SrMgAgAl2 in Imm2, neutral Sr vacancy, 25-atom cell by PBEsol -> electronic density of states near the Fermi level (within about 0.4 eV) 0.519 states/eV per atom